Calculated properties

reaction Ru(dmbd)(CO)3* → Ru(dmbd)(CO)2* + CO* on Ru(0001) precovered with 7.5 NH per nm², 1.59 nm² cell, dmbd: 2,3-dimethylbutadiene
functional: harmonic transition-state theory on rev-vdW-DF2
remark: this method missed its lab check on clean surfaces' barriers; the layer has a lower arrangement that the search missed; may be too fast, as any rise to the separated fragments isn't counted
log10 of the reactive sticking coefficient at 300 °C, neglecting site blocking by the layer: 0.0

the reaction RhCl(CO)2* → Rh(CO)2* + Cl* on Rh(111) precovered with 5.0 C2H5 per nm², 1.01 nm² cell
functional: harmonic transition-state theory on r2SCAN+rVV10//rev-vdW-DF2
remark: the same calculation in rev-vdW-DF2 missed its lab check on clean surfaces' barriers; the slab's lower magnetic state isn't used; may be too fast, as any rise to the separated fragments isn't counted
log10 of the reactive sticking coefficient at 300 °C, neglecting site blocking by the layer: 0.0

CO dissociation (CO* → C* + O*) on Mo(110) with atomic iodine preadsorbed at 6.2 nm⁻², 1.12 nm² surface supercell
functional: harmonic transition-state theory on rev-vdW-DF2
remark: this method missed its lab check on clean surfaces' barriers; the barrier may be too high, as the path starts above the reactants' lowest state; any barrier to entering the layer is left out
log10 of the reactive sticking coefficient at 300 °C, neglecting site blocking by the layer: -0.1

reaction Ir(CH2CHCHCH2)(Cp)* → Ir(cyclo[CCHCHCHCH])(CH2CHCHCH2)* + H* on Ir(111) precovered with 7.4 O per nm², 1.61 nm² surface supercell
functional: harmonic transition-state theory on RPBE//rev-vdW-DF2
remark: any barrier to entering the layer is left out; may be too fast, as any rise to the separated fragments isn't counted
log10 of the reactive sticking coefficient at 300 °C, neglecting site blocking by the layer: -12.6